First-principles data

the aqueous cleavage of the W-O bond of WO2(OH)-OWO2OH (a cluster model of WO3) by HF2⁻ (2 further explicit waters, etchant at 1 mol/L, a path on which the metal first binds the new group) was studied in r2SCAN-D4/SMD//B3LYP-D4 (remark: this method missed its lab check; rough, as its top isn't a saddle; the metal has fewer neighbors than in many solids, so may react far more easily than its film; the metal may hold too few waters; ωB97M-V's barriers on metals are below measured ones; forms with a further bridge, which can be much lower, were left out), where its Gibbs free energy barrier at 25 °C (largest rise from the reactants or any preceding minimum) equals 39.2 kJ mol⁻¹ and its log10 of the Eyring rate constant per bond (s⁻¹) at 25 °C and 1 M etchant equals 5.9.

the aqueous cleavage of the B-O bond of BF2-OSi(OH)3 (a cluster model of borosilicate glass) by H2PO4⁻ (3 further explicit waters, etchant at 1 mol/L, associative path) was studied in ωB97M-V/C-PCM//B3LYP-D4 (remark: this method missed its lab check; rough, as its top isn't a saddle), where its Gibbs free energy barrier at 25 °C (largest rise from the reactants or any preceding minimum) equals 75.6 kJ mol⁻¹ and its log10 of the Eyring rate constant per bond (s⁻¹) at 25 °C and 1 M etchant equals -0.5.

Within r2SCAN-D4/SMD//B3LYP-D4, the Si(OH)3-NHSiH3 + H2O reaction in aqueous solution (Si–N cleavage, silicon nitride cluster model) (associative route in pure H₂O, 4 explicit waters in addition to the reactants) (remark: this method missed its lab check; ωB97M-V's Si-N barriers are far below those from measured etch rates) is found to have a Gibbs free energy barrier at 25 °C (largest rise from the reactants or any preceding minimum) of 68.4 kJ mol⁻¹ and a log10 of the reaction rate per bond in 1/s from the Eyring equation for pure water at 25 °C of 0.8.

the oxidation by aqueous H2O2 of the Si–Si bond in silicon modeled as a Si(SiH3)(OH)2–SiH3 cluster (1 further explicit water, etchant at 1 mol/L, an alternative to the lowest path found, one-step oxidation) was studied in DLPNO-CCSD(T)/CBS//B3LYP-D4 plus ωB97M-V/SMD solvation (remark: this method missed its lab check), where its Gibbs free energy barrier at 25 °C (largest rise from the reactants or any preceding minimum) equals 104.4 kJ mol⁻¹.

acidic Ti–N hydrolysis of Ti(OH)3-NHTi(OH)3 (oxidized Ti nitride surface cluster) with H3O⁺(aq) (microsolvated by 3 additional H2O, c(etchant) = 1 mol/L, bond hydrolysis) was studied in LC-ωPBE-D3(BJ)/SMD//B3LYP-D4 (remark: this method missed its lab check; rough, as its top isn't a saddle; the metal has fewer neighbors than in many solids, so may react far more easily than its film; the metal may hold too few waters; ωB97M-V's barriers on metals are below measured ones; forms with a further bridge, which can be much lower, were left out), where its Gibbs free energy barrier at 25 °C (largest rise from the reactants or any preceding minimum) equals 29.7 kJ mol⁻¹ and its log10 of the Eyring rate constant per bond (s⁻¹) at 25 °C and 1 M etchant equals 7.6.

the wet chemical oxidation of the Si-Si bond in silicon (cluster model SiH(OH)2-SiH3) by aqueous ClO⁻ (stepwise oxidation mechanism, 3 additional explicit waters, etchant concentration 1 mol/L) was studied in PBE0-D3(BJ)/SMD//B3LYP-D4 (remark: this method missed its lab check; only the oxidant's O transfer was searched, and its Cl transfer may be much faster), where its Gibbs free energy barrier at 25 °C (largest rise from the reactants or any preceding minimum) equals 35.8 kJ mol⁻¹ and its log10 of the Eyring rate constant per bond (s⁻¹) at 25 °C and 1 M etchant equals 6.5.

Within ωB97M-V/C-PCM//B3LYP-D4, the Si–H oxidation reaction of Si(OH)3-H with the ClO⁻ ion in aqueous solution (stepwise oxidation mechanism, 3 additional explicit waters, etchant concentration 1 mol/L) (remark: this method missed its lab check; only the oxidant's O transfer was searched, and its Cl transfer may be much faster) is found to have a Gibbs free energy barrier at 25 °C (largest rise from the reactants or any preceding minimum) of 67.7 kJ mol⁻¹ and a log10 of the Eyring rate constant per bond (s⁻¹) at 25 °C and 1 M etchant of 0.9.

the Si-N cleavage reaction in the SiN_x wet etch by aqueous HF (model cluster Si(NH2)3-NH2) (associative pathway, 6 additional explicit waters, etchant concentration 1 mol/L) was studied in r2SCAN-D4/SMD//B3LYP-D4 (remark: this method missed its lab check; ωB97M-V's Si-N barriers are far below those from measured etch rates), where its Gibbs free energy barrier at 25 °C (largest rise from the reactants or any preceding minimum) equals 25.9 kJ mol⁻¹ and its log10 of the Eyring rate constant per bond (s⁻¹) at 25 °C and 1 M etchant equals 8.3.

HF2⁻-induced Si–Si cleavage of SiF3-SiH2F in water (cluster model for Si) (associative pathway, 3 additional explicit waters, etchant concentration 1 mol/L) was studied in r2SCAN-D4/SMD//B3LYP-D4 (remark: this method missed its lab check), where its Gibbs free energy barrier at 25 °C (largest rise from the reactants or any preceding minimum) equals 53.8 kJ mol⁻¹ and its log10 of the Eyring rate constant per bond (s⁻¹) at 25 °C and 1 M etchant equals 3.4.

Within DLPNO-CCSD(T)/CBS//B3LYP-D4 plus ωB97M-V/SMD solvation, neutral Si–O bond hydrolysis in Si(OSiH3)(OH)2–OH (SiO2 cluster model) in water (associative route in pure H₂O, 3 explicit waters in addition to the reactants) (remark: this method missed its lab check) is found to have a Gibbs free energy barrier at 25 °C (largest rise from the reactants or any preceding minimum) of 94.7 kJ mol⁻¹ and a log10 of the reaction rate per bond in 1/s from the Eyring equation for pure water at 25 °C of -3.8.

Within ωB97M-V/SMD//B3LYP-D4, the aqueous cleavage of the Sc-O bond of Sc(OH)2(H2O)-OSi(OH)3 (a cluster model of a silicate of Sc) by HF2⁻ (3 further explicit waters, etchant at 1 mol/L, a path on which the metal first binds the new group) (remark: this method missed its lab check; the metal has fewer neighbors than in many solids, so may react far more easily than its film; the metal may hold too few waters; ωB97M-V's barriers on metals are below measured ones; forms with a further bridge, which can be much lower, were left out) is found to have a Gibbs free energy barrier at 25 °C (largest rise from the reactants or any preceding minimum) of 46.0 kJ mol⁻¹ and a log10 of the Eyring rate constant per bond (s⁻¹) at 25 °C and 1 M etchant of 4.7.

Within ωB97M-V/C-PCM//B3LYP-D4, the breaking of the Ta-O bond in a cluster model of Ta2O5, TaO(OH)2-OTaO(OH)2, on reaction with OH⁻ in the aqueous phase (microsolvated by 2 additional H2O, c(etchant) = 1 mol/L, bond hydrolysis) (remark: this method missed its lab check; rough, as its top isn't a saddle; the metal has fewer neighbors than in many solids, so may react far more easily than its film; the metal may hold too few waters; ωB97M-V's barriers on metals are below measured ones; forms with a further bridge, which can be much lower, were left out) is found to have a Gibbs free energy barrier at 25 °C (largest rise from the reactants or any preceding minimum) of 65.3 kJ mol⁻¹ and a log10 of the Eyring rate constant per bond (s⁻¹) at 25 °C and 1 M etchant of 1.3.

Within r2SCAN-D4/SMD//B3LYP-D4, acidic hydrolytic scission of Ge-H in the SiGe cluster model GeH(SiH3)2-H by H3O⁺ in water (reactants plus 3 explicit H2O, etchant conc. 1 M, direct non-adduct route) (remark: this method missed its lab check; ωB97M-V's barriers for Ge and SiGe are far above those from measured etch rates) is found to have a Gibbs free energy barrier at 25 °C (largest rise from the reactants or any preceding minimum) of 137.9 kJ mol⁻¹ and a log10 of the Eyring rate constant per bond (s⁻¹) at 25 °C and 1 M etchant of -11.4.

Within ωB97M-V/SMD//B3LYP-D4, the aqueous-phase Si-O bond-breaking reaction between the H2F3⁻ anion and Si(OH)F2-OH (3 additional explicit water molecules, 1 M etchant, associative pathway, not the lowest path found) (remark: this method missed its lab check) is found to have a Gibbs free energy barrier at 25 °C (largest rise from the reactants or any preceding minimum) of 30.9 kJ mol⁻¹.

the aqueous cleavage of the Hf-O bond of Hf(OH)3-OAl(OH)2(H2O) (a cluster model of doped or mixed HfO2) by water (neat H₂O, hydrolytic route, 3 added explicit H₂O) was studied in LC-ωPBE-D3(BJ)/SMD//B3LYP-D4 (remark: this method missed its lab check; the metal has fewer neighbors than in many solids, so may react far more easily than its film; the metal may hold too few waters; ωB97M-V's barriers on metals are below measured ones; forms with a further bridge, which can be much lower, were left out), where its Gibbs free energy barrier at 25 °C (largest rise from the reactants or any preceding minimum) equals 58.3 kJ mol⁻¹ and its log10 of the reaction rate per bond in 1/s from the Eyring equation for pure water at 25 °C equals 2.6.

Within PBE0-D3(BJ)/SMD//B3LYP-D4, the aqueous scission of the silicon–germanium bond in SiH(GeH3)(OH)-GeH3 (a molecular model for SiGe) by HF in the presence of H3O⁺ (with 3 extra waters treated explicitly, 1 mol L⁻¹ preassembled etchant, via an associative path other than the lowest path identified) (remark: this method missed its lab check; ωB97M-V's barriers for Ge and SiGe are far above those from measured etch rates) is found to have a Gibbs free energy barrier at 25 °C (largest rise from the reactants or any preceding minimum) of 98.1 kJ mol⁻¹.